Computed values

Crystal  Space group  Method  Resistivity from phonons at 300 K (in the basal plane) [μΩ cm]  Resistivity from phonons at 300 K (along c) [μΩ cm]  Electron-phonon coupling constant λ  Electrons' mean free path at 300 K [nm]
TaPd$_{3}$  P6$_{3}$/mmc  r2SCAN meta-GGA  21.33  35.37  0.377  9.835